Computed values

crystal	space group	system	theory	theoretical band gap [eV]
Bi2O2Se	I4/mmm	ε = -2.4% along [100], all other strain components zero	HLE17	0.93
Ge3Si3N8	C2	on the lattice of Sn3Si3N8	revPBE0	3.55
VB3	R-3m	ε = +1.6% along [1-100], all other strain components zero	DFT (r2SCAN)	0.00
LuScH2ClI3	P3m1	-	HSE06+D3	3.09